First-principles data

Compound & Space group & System & Theory & Remark & ΔE$_{sub}$ [eV] \\
\hline
TlSe-type InGaTe$_{2}$ & I4/mcm & Mn$_{\mathrm{In}}$ defect, 1/8 substitution & HSE06 & doubtful: the cell's symmetry or starting geometry may have kept it from a lower structure & 0.91 \\
Bi4Si3O12 & I-43d & Au substituting for Bi, 1 in 8 & PBEsol & - & 5.02 \\
IrCo$_{14}$Ni & P4/mmm & Ga$_{\mathrm{Co}}$ defect (site 5 of 5), 1/28 substitution & PBEsol & - & -0.63 \\
WFe$_{4}$Zn & F$\bar{4}$3m & Mn$_{\mathrm{Fe}}$ defect, 1/16 substitution & PBEsol & - & -0.03 \\
hexagonal WC & P-6m2 & V substituting for W, 1 in 18 & PBEsol & - & 0.16 \\
Cr3Si-type V$_{3}$Pt & - & Cu$_{\mathrm{Pt}}$ defect, 1/8 substitution & PBEsol & - & 1.90 \\
Ti$_{3}$Pt$_{2}$Zn & Pmma & Mn$_{\mathrm{Ti}}$ defect (next to 6 Pt, 4 Ti and 2 Zn), 1/12 substitution & r2SCAN & doubtful & 0.76 \\
Sr$_{2}$Fe$_{3}$O$_{3}$S$_{2}$ & Pbam & N$_{\mathrm{S}}$ defect, 1/8 substitution & r2SCAN & - & 2.73 \\
Mg$_{3}$Cd$_{4}$S$_{6}$Se & Cm & Ga$_{\mathrm{Cd}}$ defect (site 1 of 4), 1/8 substitution & mBEEF & doubtful: it includes the strain energy of another functional's geometry & 1.32 \\
lead zirconate titanate 50/50 & R3m & Sb$_{\mathrm{Pb}}$ defect (site 2 of 2), 1/8 substitution & WC & doubtful: it includes the strain energy of another functional's geometry & 2.15 \\
Sn$_{6}$Ge$_{5}$Si$_{5}$ & P3m1 & Ga$_{\mathrm{Ge}}$ defect (site 3 of 5), 1/15 substitution & r2SCAN+D3(BJ)-ATM & - & 0.10 \\
wurtz-stannite Cu$_{2}$CdSiS$_{4}$ & - & Ca$_{\mathrm{Cu}}$ defect, 1/8 substitution & r2SCAN+rVV10 & - & -1.15 \\
Mg$_{4}$Ag$_{5}$Bi & P4/mmm & Mn$_{\mathrm{Bi}}$ defect, 1/4 substitution & PBEsol & - & 0.68 \\
Pt$_{3}$TeSe$_{5}$ & - & Sb$_{\mathrm{Te}}$ defect in a sheet, 1/4 substitution & r2SCAN & - & 0.95 \\
L12 TiRh$_{3}$ & - & W$_{\mathrm{Ti}}$ defect, 1/8 substitution & PET-OMat-S (machine-learned potential) & - & 1.19 \\
Ga$_{8}$Te$_{4}$SeS$_{3}$ & Pm & P$_{\mathrm{Te}}$ defect (site 4 of 4), 1/8 substitution & r2SCAN+D4 & - & 1.05 \\
Pt$_{3}$In$_{4}$ & R$\bar{3}$m & Mg$_{\mathrm{In}}$ defect (7-fold site), 1/16 substitution & HSE06 & - & -0.35 \\
TiAu2 & I4/mmm & Cd substituting for Au, 1 in 18 & N12 & doubtful: it includes the strain energy of another functional's geometry & 0.85 \\
A15 trimolybdenum silicide & Pm$\bar{3}$n & Nb$_{\mathrm{Si}}$ defect, 1/8 substitution & r2SCAN & - & 2.18 \\
Sn$_{5}$Ge$_{7}$ & P$\bar{4}$m2 & B$_{\mathrm{Ge}}$ defect (site 4 of 4), 1/14 substitution & r2SCAN & - & 1.02 \\
chalcopyrite cadmium germanium diarsenide & I$\bar{4}$2d & Ag$_{\mathrm{Ge}}$ defect, 1/8 substitution & LAK & doubtful: it includes the strain energy of another functional's geometry & 2.22 \\
Sc$_{5}$S$_{6}$ & C2/m & Y$_{\mathrm{Sc}}$ defect (site 3 of 3), 1/15 substitution & r2SCAN+rVV10 & - & -0.18 \\
IrCo$_{5}$Al$_{2}$ & Amm2 & Pt$_{\mathrm{Ir}}$ defect, 1/4 substitution & PET-OMat-S (machine-learned potential) & - & -0.42 \\
LuCo$_{2}$Ge$_{2}$ & I4/mmm & Ta$_{\mathrm{Lu}}$ defect, 1/5 substitution & HSE06 & - & 2.75 \\
Y4O & Pm-3m & N substituting for O, 1 in 8 & vdW-DF & doubtful: it includes the strain energy of another functional's geometry & 2.59 \\
YbAu$_{4}$ & C2/m & In$_{\mathrm{Au}}$ defect, 1/24 substitution & MS-B86bl & doubtful: it includes the strain energy of another functional's geometry & -0.17 \\
VAl$_{2}$ & Fddd & Zn$_{\mathrm{Al}}$ defect (next to 8 Al and 4 V), 1/32 substitution & HSE06 & doubtful: the cell isn't fully relaxed & 0.31 \\
Mo$_{4}$S$_{2}$Se$_{3}$Te$_{3}$ & P1 & Br$_{\mathrm{Te}}$ defect (site 3 of 3), 1/6 substitution & MS-B86bl & doubtful: it includes the strain energy of another functional's geometry & 1.00 \\
Sr2Ti3O8 & C2/m & Sc substituting for Ti (site 2 of 2), 1 in 6 & r2SCAN & - & 1.85 \\
Zr$_{3}$Co$_{2}$Ga$_{4}$ & P$\bar{6}$ & Mn$_{\mathrm{Co}}$ defect (next to 3 Ga and 6 Zr), 1/6 substitution & r2SCAN+rVV10 & - & 0.96 \\
Pd$_{3}$In$_{7}$ & Im$\bar{3}$m & Na$_{\mathrm{In}}$ defect (7-fold site), 1/28 substitution & LDA & doubtful: it includes the strain energy of another functional's geometry & 0.75 \\
monoclinic LaTaO4 & P21/c & Sn substituting for Ta, 1 in 4 & r2SCAN+D3(BJ) & doubtful: it includes the strain energy of another functional's geometry & 7.14 \\